{"compound": "O vacancy with Mg in place of Hf beside it near the interface of amorphous HfO2 on amorphous In2O3", "system": "at a depth of 0.6 Å in amorphous In₂O₃ from interface 1", "method": "DFT (r2SCAN)", "remark": "one site in one model; a lower state of another sort isn't counted; a lower structure may be missing; not checked against measurements", "passivation reaction energy (negative if exothermic) exchanging atoms with hcp Mg and hcp Hf (Fermi level at mid-gap of amorphous In2O3) [eV]": 5.39}